Calculated properties

Task: estimate the r²SCAN+rVV10 result for HF-loaded (6.1 per nm²) GaN(10-10) with one NH2 bound to each top Ga and one H bound to each top N (0.99 nm² slab cell) (remark: from a provisional projection).
Answer: back-bond strength as mean ICOHP before modification, Ga–N bonds that stay intact at surface Ga bonding to 2 added F -5.46 eV and post-modification mean ICOHP of surviving back bonds to N at surface Ga bonded to 2 added F -5.06 eV